Computed values

HSE06 gives Ag on Mo's site in 2H-MoSe2 in P63/mmc (remark: a charge may not be stable) a free-to-bound emission linewidth at room temperature (hole capture in charge state -2) of 0.17 eV.
HSE06 gives the F(O)–W(Hf) center in ordered Hf0.5Zr0.5O2 in #7 (polar orthorhombic phase, Hf and Zr in alternate (001) planes, charge 0, spin 3/2, on the O site with 2 Hf and 1 Zr at a mean 2.11 Å, about C1 symmetry, nucleus: W with 5 O at 2.04 to 2.16 Å and 1 F at 2.20 Å, part of the defect and with the most spin) (remark: transition-metal guests' couplings missed their lab check; much of the isotropic part may be the PAW potential's error; the PAW potential made test molecules' isotropic parts too large; the orbital term is left out, and may be large; the isotropic part lacks core polarization; in a test radical the isotropic part was over 25% off the all-electron value) a ¹⁸³W hyperfine tensor principal value of smallest magnitude of -136 MHz, a ¹⁸³W A-tensor principal component with the second-largest absolute value of -142 MHz and a ¹⁸³W principal hyperfine coupling constant of largest magnitude of -147 MHz.
r2SCAN+rVV10 gives the band of the rock of CH3 bonded to Si (the highest in wavenumber of 3 such; 3 modes per cell) at the reacting site after the step O-H* + SiMe3(NMe2) → O-SiMe3* + HNMe2 on (101) surface of low cristobalite (SiO2) carrying 2.4 Me3SiO and 2.4 OH groups per nm² (cell area 1.6 nm²) (remark: such values missed their lab check in r2SCAN+rVV10; one of several forms of this termination; the product may have lower forms) a lowest harmonic frequency in the band of 852 cm^-1, a harmonic wavenumber of the highest mode in the band of 878 cm^-1, a harmonic frequency (E ⊥ surface) of 871 cm^-1 and a harmonic vibrational wavenumber for polarisation in the surface plane of 858 cm^-1.
TASK on r2SCAN geometries predicts that heavily doped ZnTe (F-43m) with 1.56% substitution of Te by Cl ([Cl] = 2.8×10²⁰ cm⁻³) (neutral dopants in a periodic supercell, lattice constants fixed at the undoped r2SCAN+rVV10 values, without SOC) (remark: not checked against measurements; the Fermi level is uncertain; the sampled k-points may miss some valleys) has a Fermi energy measured from the bottom of the conduction band of 0.587 eV.
r2SCAN predicts that an O atom (bonded to 2 Ga and 1 Zn; 2.68 Å from the defect) at interstitial H (charge -1; as H on metal; nearest metals Ga at 1.6 Å, Ga at 2.5 Å, Zn at 2.7 Å, Ga at 2.8 Å and Zn at 3.0 Å) in amorphous Ga-Zn-O with Ga:Zn = 1:1 (remark: not checked against measurements; a learned potential made the glass; usually not the lowest form at this charge; includes a lasting rearrangement of the glass; without the cell's charged background, about 0.2 eV higher per unit of positive charge; with the core hole its sign may differ) has an initial-state O 1s core-level binding energy shift relative to the O average in the defect-free film of -0.35 eV and an O 1s binding energy shift in the initial-state approximation, relative to the same atom without the defect of 0.05 eV.
DD-r2SCAN + one-dimensional multiphonon theory with HSE06 coupling predicts that the O(As)–v(As) center in GaAs (M_tot = 1 μ_B at q = -1, M_tot = 0 μ_B at q = -2, metastable state at q = -1) (remark: one charge is never the lowest (negative U); the same atoms are lower as another defect; one vibration describes it poorly; such values missed their lab check badly, and real capture can be far faster) has a direct multiphonon electron capture cross-section at room temperature, charge state -1 of 7.6e-17 cm².
r2SCAN+rVV10 gives the band of the O-H stretch of hydrogen-bonded OH bonded to two Al (the higher in wavenumber of 2 such; one mode per cell) at the reacting site after the step O-SiMe3* + AlMe3 → O-AlMe2* + SiMe4 (earlier: SiMe3(NMe2) binds at O-H and loses NMe2 as HNMe2) on hydroxylated α-Al2O3(0001) with a bridging OH density of 15.3 nm⁻² (cell area 1.4 nm²) (remark: not checked against measurements; the product may have lower forms) an IR intensity per cell with the field normal to the surface of 74 km/mol.
PBEsol ΔSCF on HSE06 geometries gives an Al atom (bonded to 5 O at 1.80 to 1.92 Å; 2.3 Å from the defect's centre; 2.1 Å into the amorphous Al2O3 from the interface) at an O vacancy with added F (charge +1; 2.1 Å into the amorphous Al2O3 from the interface) in a stack of bilayer of a-Al2O3 on top of a-InGaZn4O7 (remark: atoms' shifts narrowly missed their lab check; one small model of the interface; the frozen core made Al's shifts 12% off in test molecules) a XPS binding-energy shift of Al 2p from the same atom's defect-free value of 0.54 eV, an Al 2p chemical shift due to initial-state effects, relative to the same atom in the defect-free system of 0.48 eV and a final-state contribution to the Al 2p core-level shift relative to the same atom without the defect of 0.06 eV.
HSE06 gives the Ca(Al)–Ga(Al) center in AlN (charge +1, spin 1, about C1 symmetry, nucleus: Al with 4 N at 1.86 to 1.91 Å, 5.27 Å from the atom with the most spin) (remark: the isotropic part lacks core polarization) an isotropic ²⁷Al HFCC of -12.7 MHz and a ²⁷Al anisotropic hyperfine constant b (A∥ = a + 2b) of 0.49 MHz.
PBEsol on HSE06 geometries gives an O vacancy with added N (charge +3; spin moment 2 μB; 1.1 Å into the amorphous In3GaZn2O8 from the interface; nearest its centre are N at 0.0 Å, O at 1.2 Å and Al at 1.9 Å) in a stack of bilayer of a-Al2O3 on top of a-In3GaZn2O8 (remark: atoms' shifts narrowly missed their lab check; one small model of the interface; includes a wider rearrangement of the stack; atoms move off their sites) a defect-induced Al 2p core-level binding-energy shift without final-state effects, for an individual atom 3.5 Å from the defect centre of 0.99 eV, a defect-induced Zn 2p core-level binding-energy shift without final-state effects, for an individual atom 3.5 Å from the defect centre of 0.16 eV and a defect-induced Al 2p core-level binding-energy shift without final-state effects, for an individual atom 3.6 Å from the defect centre of 1.15 eV.
r2SCAN+rVV10 predicts that the reaction Ti(NMe2)4 → Ti(NMe2)3* + NMe2* (dissociative adsorption) on bare InP film surface, (110) orientation (1.47 nm² surface cell) (remark: the saddle covers only a later part of the step; the saddle may be that of another motion) has a d(Ti–P) at the TS (bond formed) of 2.57 angstrom, a d(N–In) at the TS (bond formed) of 2.13 angstrom, a d(Ti–N) at the TS (bond cleaved) of 3.11 angstrom and a ν_i(TS), lower bound of 43 cm^-1.
DD-RSH-CAM gives Ge(Mg) in cubic ordered Mg0.75Cd0.25Te in #215 (atomically ordered alloy) a closest germanium–tellurium distance, charge state +2 of 2.61 angstrom, a Ge off-site displacement, q = +2 of 0.02 angstrom, a closest germanium–tellurium distance, charge state 0 of 2.89 angstrom, a Ge off-site displacement, q = 0 of 0.01 angstrom, a closest germanium–tellurium distance, charge state -1 of 2.87 angstrom and a Ge off-site displacement, q = -1 of 1.31 angstrom.
PBEsol on HSE06 geometries gives interstitial Mn in diamond-cubic Ge in Fd-3m (at the measured lattice, charge +2, spin 5/2, about Td symmetry, nucleus: Mn with 10 Ge at 2.57 to 2.88 Å, part of the defect and with the most spin) (remark: transition-metal guests' couplings missed their lab check; the orbital term is left out, and may be large) an isotropic ⁵⁵Mn HFC a_iso of -67.5 MHz and an axial hyperfine constant b(⁵⁵Mn) (A∥ = A_iso + 2b) of 0.00 MHz.
HSE06 predicts that an O vacancy with added N near the interface of amorphous HfO2 on amorphous Al2O3 (0.1 Å into the amorphous Al2O3 from interface 1) (remark: one site in one model; its depth differs with its charge) has an integrated spin density in charge state +2 of 1 Bohr magnetons, a d_min of the N atom (bond to O, q = +2) of 1.344 angstrom, an intrinsic atomic orbital (IAO) partial charge of N in charge state +2 of -0.32 e and a Hirshfeld spin population of the most spin-polarized atom, N, charge state +2 of 0.62 Bohr magnetons.
rev-vdW-DF2 gives an ordered monolayer of the carboxylic acid C11H5F17O2 (R-COOH → RCOO* + ½ H2, R = 1H,1H,2H,2H-perfluorodecyl) on bare CoSi2(111), ending in a Si-Co-Si trilayer (coverage 3.28 molecules nm⁻², 2 per surface cell) (remark: this kind of calculation missed its lab check) a monolayer height, measured from the uncoated surface's highest atom to the molecules' highest atom with H omitted of 14.4 angstrom.
ωB97M-V//ωB97X-D3(BJ) gives the gas-phase dissociation BCl2(hfac)⁺ → BCl2⁺ + hfac (hfac: hexafluoroacetylacetonato) (remark: not checked against measurements) an energy of dissociation at 0 K of 2.69 eV.
r2SCAN+rVV10 on rev-vdW-DF2 geometries predicts that an ordered monolayer of the phosphonic acid C12H24F3O3P (R-PO(OH)2 → RPO3H* + ½ H2, R = 12,12,12-trifluorododecyl) on Ta(110) (clean surface) (coverage 3.26 molecules nm⁻², 1 per surface cell) (remark: not checked against measurements) has an energy of reaction per attached molecule starting from the unfunctionalised substrate and the gas (negative if downhill) of -4.71 eV and a substrate work function before coating of 5.00 eV.
r2SCAN predicts that an interstitial N2 molecule in amorphous In-Ga-Zn oxide (In:Ga:Zn = 4:1:1) (remark: a learned potential made the glass; not checked against measurements; a lower hop is often missed; one hop doesn't show how mobile it is) has a spread (1σ) over sites adjacent to voids in the lowest barrier for an elementary N2 diffusion step at charge 0 of 0.71 eV.
optB88-vdW//rev-vdW-DF2 gives the dissociation of adsorbed MoI4 into adsorbed MoI3 and I on B-precovered Mo(110) (23.2 B atoms per nm²) (surface cell area 1.12 nm²) (remark: the same calculation in rev-vdW-DF2 missed its lab check on clean surfaces' barriers; the saddle is mainly another motion than the bond's breaking) an intrinsic activation energy of the surface step, from the adsorbed reactant of 0.08 eV and an apparent activation energy relative to the gas-phase reactant of -3.91 eV.
r2SCAN+rVV10 gives a (001)-oriented SrTiO3/SrZrO3 perovskite superlattice (3 then 1 cation planes, unstressed, s.g. Pc, a ≤ b in pseudocubic axes) (remark: not checked against measurements; the cell is polar, so this may be a frozen ferroelectric's response; its symmetry isn't settled; omits the quantum motion that keeps real SrTiO3 non-polar) an ionic dipole moment per unit volume from formal charges of 13.9 μC/cm².
PBE0-D4//rev-vdW-DF2 predicts that solid Fe(C4H6O2)(CO)4 (C4H6O2 has SMILES C=CC(=O)OC) (molecular crystal, space group P21/c, Z = 4 in the primitive cell) (remark: the same calculation in rev-vdW-DF2 missed its lab check on differences between like compounds) has a magnitude of the static lattice energy (vibrations neglected) of 85.2 kJ/mol, a ΔH_sub(298 K) estimated as ΔE_static − 2RT of 80.3 kJ/mol and a van der Waals (D4) contribution to the static-lattice sublimation energy of 83.5 kJ/mol.
r2SCAN gives O on F's site next to O on F's site in CaF2 in Fm-3m (charge +1, D2h symmetry, atom: the other of the defect's two O, with 1 O, 4 Ca and 4 F as neighbours) an ω_E (stiffest axis, all other atoms clamped) of 841 cm^-1, an Einstein-oscillator wavenumber ν̃_E for one atom vibrating along its second-stiffest axis in an otherwise rigid lattice of 381 cm^-1 and an Einstein-oscillator wavenumber ν̃_E for one atom vibrating along its axis of smallest force constant in an otherwise rigid lattice of 200 cm^-1.
ωB97M-V//r2SCAN+rVV10 gives Si2Cl6/hydroxylated bixbyite In2O3(111), bridging OH density 3.4 nm⁻² (adsorbed without dissociation, 0.56/nm²) (remark: not checked against measurements; at best metastable, as a reacted form is lower in r2SCAN+rVV10; a bond of the surface opens) an energy of adsorption, negative when adsorption is favorable of -2.06 eV.
B3LYP-D4/C-PCM gives the third intermediate in the aqueous cleavage of the Si-O bond of Si(NH2)(OH)2-OSiH3 (a cluster model of silicon oxynitride) by OH⁻ with N(CH3)4⁺ (3 further explicit waters, etchant at 1 mol/L, its parts already together, associative path; at this point: adduct) a Si-O bond distance (bond to the leaving group) of 1.765 angstrom.